Formula; Symmetry; System; Method; Remark; Result
Mg5HgO6; C2/m; -; rev-vdW-DF2; -; heat of formation -2.4 eV/atom
KAgInCl6; C2; -; PBEsol; without LO-TO splitting; ω_max(Γ) 283 cm⁻¹
MoCu₄Ni₃; Pmm2, orthorhombic; -; vdW-DF2; -; volume per atom 13 Å³ per atom
ZrV₂O₇ (zirconium vanadate); Pa-3, cubic; -; r²SCAN+D3(BJ)-ATM; doubtful: it includes the strain energy of another functional's geometry; heat of formation -2.9 eV/atom
Na₂ThAs₂; P-3m1, trigonal; neutral point defect v_Th, supercell size: 45 atoms; r²SCAN+D4; -; "total spin magnetic moment of the cell 3.998 μB; maximum local spin moment 0.358 μB"
WMoSeTe3; -; sheet; TM; doubtful; ionization potential (IP) 5.1 eV
V4MoPt5; P4/mmm; (110) surface, 7.6 Å film; HSEsol; doubtful: it includes the strain energy of another functional's geometry; surface energy γ 3.1 J m⁻²
monoclinic fergusonite lutetium niobate; -; (010) surface, slab thickness = 16.2 Å; PBEsol; -; electron affinity χ 3.9 eV
CoCu7; P21/m; (010) surface, 5.0 Å film; HSE06; -; N(E) within ~0.2 eV of EF 0.329 states/eV per atom
Al2O3; Pm; Cd substituting for Al (site 6 of 6), 1 in 12; r2SCAN; -; "total spin magnetic moment of the cell 1 μB; maximum local spin moment 0.281 μB"
Ti₄AuAsN₂; P-6m2, hexagonal; -; r2SCAN; -; "cell length a 3.104 Å; cell parameter along the c axis 12.55 Å; volumetric mass density 7.791 g/cm3; ⟨dNN⟩ 2.254 Å; shortest interatomic distance 2.091 Å"
CrRu₅; Cm, monoclinic; -; PBEsol; -; volume per atom 13 Å³ per atom